Simulation summary

r2SCAN meta-GGA predicts that a Ge-on-Si substitution next to an O-site vacancy (Ge_Si–V_O) in alpha-quartz SiO2 (P3221, trigonal) (q = +2) has a QTAIM charge of a single O atom 2.3 Å away from the defect centre of -1.62 e, a QTAIM charge of a single Si atom 2.3 Å away from the defect centre of 3.23 e, a QTAIM charge of a single O atom 2.4 Å away from the defect centre of -1.62 e, a QTAIM charge of a single O atom 2.5 Å away from the defect centre of -1.63 e, a QTAIM charge of a single O atom 2.7 Å away from the defect centre of -1.33 e and a QTAIM charge of a single O atom 3.1 Å away from the defect centre of -1.38 e.